Computed values

PET-MAD-S 1.6+D3(BJ) (machine-learned potential) gives AlPS4 in P-42c (+1% biaxial strain in the (001) plane) (remark: without LO-TO splitting) a highest phonon wavenumber at q = 0 (without LO–TO splitting) of 587 1/cm.

PET-MAD-S 1.6 (machine-learned potential) predicts that CsCl-type ruthenium aluminide (+1% biaxial strain parallel to (111), zero out-of-plane strain) (remark: without LO-TO splitting) has a highest phonon wavenumber at q = 0 (without LO–TO splitting) of 317 1/cm.

PBEsol predicts that NaSnN in P63mc (-3% uniaxial strain along [0001], other dimensions held) (remark: without LO-TO splitting) has a highest phonon wavenumber at q = 0 (without LO–TO splitting) of 526 1/cm.

revPBE+D3(BJ) gives MgSnN2 in R3m (remark: without LO-TO splitting) a highest phonon wavenumber at q = 0 (without LO–TO splitting) of 662 1/cm.

PBEsol gives rhombohedral Al₂AsBi in R3m (in the unit cell of Al₂AsSb) (remark: without LO-TO splitting) a highest phonon wavenumber at q = 0 (without LO–TO splitting) of 368 1/cm.

PBEsol predicts that rhombohedral Ba₂NI in R-3m (remark: without LO-TO splitting) has a highest phonon wavenumber at q = 0 (without LO–TO splitting) of 332 1/cm.

PET-OMAD-S (machine-learned potential) gives trigonal InB₂Sb₃ in P3m1 (remark: without LO-TO splitting) a highest phonon wavenumber at q = 0 (without LO–TO splitting) of 609 1/cm.

r²SCAN gives trigonal TiSiC₂ in P3m1 (remark: without LO-TO splitting) a highest phonon wavenumber at q = 0 (without LO–TO splitting) of 839 1/cm.